With ωB97M-V//ωB97X-D3(BJ), we obtain for the gas-phase dissociation MoCl2(PMe3)⁺ → MoCl(PMe3)⁺ + Cl (remark: not checked against measurements) a reaction energy for dissociation at 0 K of 3.64 eV.

With ωB97M-V//ωB97X-D3(BJ), we obtain for the gas-phase dissociation Rh(EtCp)(cod)⁻ → Rh(cod)⁻ + EtCp (cod: 1,5-cyclooctadiene) (remark: not checked against measurements; a ground state's spin is unsure; the ion is at best metastable) a reaction energy for dissociation at 0 K of 3.64 eV.

With ωB97M-V//ωB97X-D3(BJ), we obtain for the gas-phase dissociation ZnEt(tBu)⁺ → ZnEt + tBu⁺ (remark: not checked against measurements) a reaction energy for dissociation at 0 K of 1.50 eV.

Calculations on the gas-phase dissociation AlBr3(PMe3)⁺ → AlBr3⁺ + PMe3 with ωB97M-V//ωB97X-D3(BJ) (remark: not checked against measurements) yield a reaction energy for dissociation at 0 K of 2.98 eV.

With ωB97M-V//ωB97X-D3(BJ), we obtain for loss of F⁻ from gaseous ReO2F2⁻ to give ReO2F (remark: not checked against measurements) a reaction energy for dissociation at 0 K of 3.59 eV.

Calculations on CoH(CO)⁺ → Co(CO)⁺ + H (gas phase) with ωB97M-V//ωB97X-D3(BJ) (remark: not checked against measurements; a ground state's spin is unsure) yield a reaction energy for dissociation at 0 K of 1.55 eV.

With ωB97M-V//ωB97X-D3(BJ), we obtain for the gas-phase release of a singly charged hydrogen cation from BH2(CO)⁺ to form BH(CO) (remark: not checked against measurements) a reaction energy for dissociation at 0 K of 8.67 eV.

Calculations on the gas-phase dissociation SiH3Et⁺ → SiH2Et⁺ + H with ωB97M-V//ωB97X-D3(BJ) (remark: not checked against measurements) yield a reaction energy for dissociation at 0 K of 1.16 eV.